Within PBEsol, YGaSi2 (#123) is found to have an enthalpy of formation of -0.40 eV/atom. YLuCr2O8 (#51) (2:2 superlattice) was studied in HSE06, where its total magnetic moment per atom equals 0.17 Bohr magnetons per atom. RbCN (R3m) was studied in SevenNet-l3i5 (machine-learned potential), where its atomic volume equals 22.6 Å^3/atom. Within HSE06, Ti2TaMoGeSi (#99) (1:1 superlattice) is found to have a density of states within about 0.4 eV of the Fermi energy of 0.446 states/eV per atom.